Simulation summary

We ran HSE06 on triclinic CsPb$_{2}$HgBr$_{8}$ (cesium lead mercury bromide) (P-1) and found that its calculated band-gap energy is 0.00 eV.